First-principles data

r2SCAN predicts that CaMnN₂ (Pnma) (remark: metallic, and in good metals electrons carry most of the heat) has a B/G ratio of 1.77, a longitudinal acoustic velocity of 6.40 km/s, a transverse sound velocity of 3.63 km/s, an average speed of sound of 4.04 km/s, a θD of 515 K and a κ_min of 1.4 W/mK.